First-principles data

Within HSE06, O vacancy decorated with 2 F atoms near the amorphous SiO2/amorphous InGaZnO4 interface (depth in a-InGaZnO4 = 0.8 Å, relative to interface 1) (remark: one site in one model; includes a wider rearrangement of the stack; this method missed its lab check) is found to have a Fermi level above the amorphous InGaZnO4 VBM at which charge states +2 and 0 have equal formation energy of 1.20 eV.